When ordered Cd$_{0.6}$Zn$_{0.4}$S$_{0.2}$Te$_{0.8}$ (Cm, #8) (ε$_{biax}$ = -2.4% in the (010) plane) is calculated with hybrid DFT (HSE06), the calculated smallest valence-to-conduction band gap at the same k-point is 1.713 eV, the strain-induced change in total energy is 9.091 meV/atom and the direction-averaged in-plane stress σ$_{ip}$ (positive for tension) is -1.997 GPa. We ran r2SCAN0 on the hafnium niobium tungsten oxide HfNb$_{2}$WO$_{10}$ (P4mm, #99) and found that its calculated smallest valence-to-conduction band gap at the same k-point is 4.294 eV.